DFT results

## orthorhombic BiGaSc$_4$O [Cmcm, orthorhombic]
DFT-r2SCAN results
net spin moment: 0.21 μB/atom

## orthorhombic Ni$_3$Y$_4$Si [Pmm2, orthorhombic]
DFT-r2SCAN results
V$_{zz}$ at the Si nucleus: -1.17 ×10²¹ V/m²
silicon electric field gradient (EFG) asymmetry parameter: 0.07